Computed values

Compound; Case; Method; Remark; Result
α-cristobalite SiO2(101) slab with single (Q3) silanols at a coverage of 4.9 nm⁻²; "Cl atom (in ClCrO2; bonded to Cr) of the adsorbed product of the step O-H* + CrO2Cl2 → O-CrO2Cl* + HCl, θ = 0.61 nm⁻²"; PBEsol ΔSCF on r2SCAN+rVV10 geometries; "not checked against measurements; the product may have lower forms; less sure, as electrons probably drifted into a level that the hole pulls down"; chemical shift ΔE_b of the chlorine 2p3/2 binding energy relative to chlorine bonded to chromium in CrO2Cl2 vapour -0.69 eV
bare (10-10) face of GaN; Cl atom (bonded to N of the surface) of reacted Cl2 (split into Cl (on N) and Cl (on Ga)), θ = 1.01 nm⁻²; PBEsol ΔSCF on r2SCAN+rVV10 geometries; "not checked against measurements; other products may be lower; less sure, as electrons probably drifted into a level that the hole pulls down"; Cl 2p3/2 core-level shift with respect to Cl bound to another Cl in gaseous Cl2 -2.80 eV
adsorbate-free Ta (110) facet; "Cl atom (bonded to 3 Ta of the surface; one of 4 alike) of reacted MoCl5 (split into Mo (on Ta) and 5 × Cl (on Ta)), θ = 0.81 nm⁻²"; RPBE ΔSCF on r2SCAN+rVV10 geometries; "not checked against measurements; other products may be lower"; Cl 2p3/2 BE shift (after adding the work function of the surface without adsorbates, reference: Cl attached to H in HCl vapor) -3.12 eV
surface-hydroxylated m-ZrO2(-111) (4.5 OH_br/nm²); "Cl atom (bonded to B; accepting an H bond from O) of intact adsorbed BCl3, θ = 0.75 nm⁻²"; HSE06 ΔSCF on r2SCAN+rVV10 geometries; "not checked against measurements; a bond of the surface opens"; chemical shift ΔE_b of the chlorine 2p3/2 binding energy relative to chlorine bonded to boron in BCl3 vapour -2.54 eV